DFT results

We ran DFT-PBEsol on a neutral P-on-As antisite defect (site 3 of 3) in ordered GaAs0.75P0.25 in Cm (32-atom cell) and found that its average nearest-neighbor outward relaxation at the defect site is -0.059 angstrom and its largest displacement magnitude among host-lattice atoms is 0.077 angstrom.
When the (10-10) surface of wurtzite AlN in P6_3mc (8.1 Å film) is calculated with PET-OMat-S (machine-learned potential), the surface formation energy is 2.14 J/m2.
We ran PET-OMat-S (machine-learned potential) on RuFe2 in Fmmm and found that its V/N is 12.7 Å3/atom.
We ran HSE06@PBE on the (11-20) surface of CdMgS2 in P3m1 (8.2 Å film) and found that its calculated electronic band gap is 3.50 eV.
When the (11-20) surface of In3GaN3As in P3m1 (7.1 Å film) is calculated with r2SCAN+rVV10, the electron affinity χ is 4.58 eV.
We ran optB88-vdW on a N-for-S substitution (site 3 of 3) in TaWS3Te in P3m1 (3.7% N) and found that its DOS near EF (about ±0.4 eV) is 0.386 states/eV per atom.
When ordered AlP0.5As0.5 in P3m1 is calculated with HSEsol, the calculated electronic band gap is 2.35 eV.
We ran DFT-PBEsol on a (0001) film of FeCo2 (about 12 Å thick ({111} on the underlying cubic axes)) and found that its DOS near EF (about ±0.2 eV) is 1.291 states/eV per atom, its spin polarization near the Fermi level is -59.24 % and its maximum spin magnetic moment on a single atom is 2.368 Bohr magnetons.
When the (110) surface of chalcopyrite MgSnP2 (8.4 Å film) is calculated with DFT-PBE, the nearest-neighbor distance averaged over all atoms is 2.500 angstrom, the slab thickness between the outermost nuclei is 6.924 angstrom and the minimum interatomic distance is 2.416 angstrom.
When a neutral Se vacancy in a sheet of HfSSe (36-atom cell) is calculated with DFT (LDA), the maximum spin magnetic moment on a single atom is 0.000 Bohr magnetons.
When the (001) surface of C54 TiGe2 in Fddd (6.5 Å film) is calculated with optB88-vdW, the work function is 4.05 eV.
When a Hg-for-Al substitution (next to 1 As and 3 P) in ordered AlP0.75As0.25 in Amm2 (1 in 16) is calculated with DFT (LDA) (remark: doubtful: it includes the strain energy of another functional's geometry), the substitutional energy is 2.24 eV.
We ran revPBE on the (100) surface of Sr2LaTaAs4 in C2/m (7.1 Å film) (remark: doubtful: it includes the strain energy of another functional's geometry) and found that its surface formation energy is 1.00 J/m2.
We ran RPBE+D3 on the (110) surface of AlSb in F-43m (10.9 Å film) (remark: doubtful: it includes the strain energy of another functional's geometry) and found that its surface formation energy is 0.73 J/m2.
When B substituting for Si (site 1 of 6) in Ge5Si3 in P3m1 (1 in 18) is calculated with DFT-PBEsol, the calculated E_LUMO − E_HOMO is 0.000 eV.
When the (110) surface of NiAl4 in I4/m (13.0 Å film) is calculated with DFT-PBEsol, the surface formation energy is 0.79 J/m2.